DFT results

amorphous InGaZnO4, O atom (neighbours Ga at 1.83 Å (which has 4 O), Zn at 1.97 Å (5 O), Ga at 2.00 Å (4 O); 2.43 Å from the defect) at interstitial H (charge -1; as H on metal; nearest metals Ga at 1.6 Å, Ga at 2.6 Å, In at 2.7 Å, Zn at 2.9 Å and Ga at 3.0 Å)
functional: HSE06 on r2SCAN geometries
remark: such values missed their lab check; a learned potential made the glass; usually not the lowest form at this charge
¹⁷O quadrupolar coupling constant C_Q: 5.15 MHz
electric field gradient asymmetry parameter: 0.62